Calculated properties

surface reaction of acac ligands with adsorbed NH3 to adsorbed Hacac and NH2 on Ru(0001), Hacac: acetylacetone (enol), acac: acetylacetonate / r2SCAN+rVV10//rev-vdW-DF2 (remark: not checked against measurements) / reaction energy (each species adsorbed separately) 0.44 eV
amorphous oxide with a metal composition of In:Ga:Zn = 1:2:1, O atom (bonded to 1 In and 2 Ga at 1.86 to 2.16 Å) (the lower in coupling of 2 such), defect-free, quenched sample 4 / DFT (r2SCAN) (remark: such values missed their lab check; a learned potential made the glass) / quadrupole coupling C_Q of ¹⁷O 5.77 MHz / field-gradient asymmetry η 0.61
pristine (001) facet of m-HfO2, Cl atom (in Cl3Ti; bonded to Ti, and to 2 Hf of the surface) of reacted TiCl4 (split into Cl3Ti (on Hf and O) and Cl (on Hf)), coverage 0.95 per nm² / r2SCAN+rVV10 (remark: the surface is metastable, as it has a lower form; other products may be lower) / bond length Cl-Ti 2.75 Å / shortest bond length Cl-Hf (to the surface) 2.67 Å / longest bond length Cl-Hf (to the surface) 2.69 Å / height above the adsorbate-free surface's top heavy atom 0.7 Å
gaseous TeOF2, name: difluorooxotellurium / ωB97M-V without VV10//ωB97X-D3(BJ) / dipole moment 4.06 D